Calculated properties

| crystal | space group | functional | result |
|---|---|---|---|
| Ba7Ru4O15Cl2 | R-3m, rhombohedral | DFT (r2SCAN) | unscreened Drude plasma frequency ħω_p 1.19 eV; lowest principal unscreened plasma frequency 0.00 eV; energy of the lowest-lying plasmon 0.68 eV; energy width of the transparent range above the plasmon 0.55 eV; percentage of solar radiation absorbed by an opaque slab 84 %; VLT (10 nm film) 90 % |
| Sc2NiGe2 | P4/mbm, tetragonal | DFT (r2SCAN) | unscreened Drude plasma frequency ħω_p 2.36 eV; lowest principal unscreened plasma frequency 2.21 eV; energy of the lowest-lying plasmon 16.36 eV; percentage of solar radiation absorbed by an opaque slab 49 %; VLT (10 nm film) 21 %; spectral width of the hyperbolic regime 0.00 eV |